First-principles data

| formula | symmetry | functional | result |
|---|---|---|---|
| PrRhIn | P-62m | r²SCAN | volume per atom 22.8 Å3/atom |
| triclinic magnesium titanium vanadium oxide MgTi3V5O16 | P1 | r2SCAN+U | electric field gradient (EFG) V_zz at magnesium nuclei 0.76 ×10²¹ V/m²; electric field gradient asymmetry η at the magnesium nucleus 0.31; Mg quadrupolar coupling magnitude 3.66 MHz; highest NQR transition frequency for Mg 1.08 MHz |
| monoclinic CsO25P6Si2Ti3 | C2/c | r2SCAN+U | volume magnetization μ_0M 0.023 T |
| cubic MgNiRhAl intermetallic | F-43m | r²SCAN | plasma frequency ω_p 5.43 eV; RMS Fermi velocity 5.89 ×10⁵ m/s; product of electrical resistivity ρ and carrier mean free path λ 12.1 ×10⁻¹⁶ Ω m² |
| As2P | C2/m | HSE06 | theoretical band gap 1.48 eV |
| Zr2S3 | R-3 | r²SCAN | ε′(633 nm) -0.99; absorptive part ε_2 of the complex permittivity for 633 nm light 4.6 |
| triclinic Rb2SiTe3 | P-1 | r2SCAN+rVV10 | E_form -0.79 eV atom⁻¹ |
| orthorhombic YPb2 intermetallic | Cmcm | r²SCAN | DOS(E_F) (with SOC) 0.55 per eV per atom |